Simulation summary

r2SCAN+rVV10 gives (cyclopentadienyl)trimethoxohafnium adsorbed on a full inhibitor layer of acetic acid (bound by AcOH + OH* → C2H3O2* + H2O; 6.7 per nm²), less one molecule per cell, on a-HfO2 with an OH site density of 6.7 sites/nm² (1.19 nm² surface unit cell) (remark: not checked against measurements; includes a rearrangement of the surface; one patch of a glass that a learned potential made) an adsorption energy for molecular (undissociated) adsorption, negative if favourable of -0.91 eV.

transition-state theory on HSE06-D3(BJ)//r2SCAN+rVV10 predicts that HfCl4 adsorbed on (101)-oriented α-cristobalite SiO2 capped with 4.9 OCH3 per nm² of surface (supercell area 1.63 nm², p_gas = 10 Pa) (remark: not checked against measurements) has a log10 θ_mol,eq (fractional, non-reactive) at 250 °C of -3.8.

transition-state theory on rev-vdW-DF2//r2SCAN+rVV10 gives the reaction [C3H7O]* + MoO2Cl2 → Cl* + [C3H7O]MoO2Cl at a full inhibitor layer of isopropanol (bound by iPrOH → C3H7O* + ½ H2; 5.0 per nm²) on clean TiN(100) (supercell area 1.78 nm², p_gas = 10 Pa) (remark: not checked against measurements; from a constrained structure, not a true saddle; in the adsorbed product the ligand only bridges to the surface; its electronic state is in doubt; the adsorbed precursor is ionized, so this holds only at about one per cell; the products lie above the transition state; the top may be a constrained point on the way into the layer; with estimated vibrations) a log10(r_net / s⁻¹) per site at 250 °C, competing reactions neglected of -8.2, a log10(r_net / s⁻¹) per site at 400 °C, competing reactions neglected of -6.8 and a log10(r_net / s⁻¹) per site at 550 °C, competing reactions neglected of -5.9.

transition-state theory on r2SCAN+rVV10 predicts that (tert-butylimido)tris(dimethylamido)tantalum adsorbed on a full inhibitor layer of butanethiol (bound by BuSH → C4H9S* + ½ H2; 6.1 per nm²), less one molecule per cell, on bare W(110) (1.48 nm² cell) (remark: not checked against measurements; the reference layer relaxed to a lower form; with estimated vibrations) has a log10 of the rate constant for non-dissociative desorption in s⁻¹ at 150 °C of 12.3.

rev-vdW-DF2//r2SCAN+rVV10 predicts that the reaction C2F3O2* + H2O → CF3COOH + OH* at a full inhibitor layer of CF3COOH (bound by CF3COOH → C2O2F3* + ½ H2; 6.3 per nm²) on clean Ru(0001) (1.57 nm² surface unit cell) (remark: r2SCAN+rVV10 missed its lab check on layers' densities and losses) has an activation barrier from the adsorbed state of 1.15 eV, a transition-state energy referenced to the reactants at infinite separation of 0.09 eV, an adsorbed-product state energy with respect to the isolated reactants of -0.06 eV, a ΔE_r for non-interacting reactants going to non-interacting products of -0.53 eV and an E_des of the gaseous product of -0.47 eV.

optB88-vdW//r2SCAN+rVV10 predicts that the reaction AlHMe2 → AlMe2* + H* (AlHMe2 = hydridodimethylaluminium) at a full inhibitor layer of aniline (bound by aniline → C6H6N* + ½ H2; 5.4 per nm²) on bare Cu(111) (1.48 nm² cell) (remark: not checked against measurements; a lower path may exist; an inhibitor lifts off the surface, over an unknown barrier; includes a rearrangement of the surface; the inhibitors move aside, over an unknown barrier; the top may be a constrained point on the way into the layer) has a transition-state energy referenced to the reactants at infinite separation of 0.08 eV.